At the r2SCAN+rVV10 level, C9H3N3 in P21 shows a mean Bader effective charge QB of C of 0.36 e, a mean Bader effective charge QB of H of 0.17 e and a mean Bader effective charge QB of N of -1.26 e.